Computed values

LDA predicts that FeCuSi2 in Pmn2_1 has a density of states within about 0.2 eV of the Fermi level of 0.297 states/eV per atom, a spin polarisation near the Fermi level of 27.85 % and a largest spin moment on one atom of 1.013 μB.